## SmPt₂Si₂ [No. 129], (102) surface
r2SCAN results
work function: 4.29 eV

## ErPtSi [No. 62], (201) surface
r2SCAN results
work function: 3.64 eV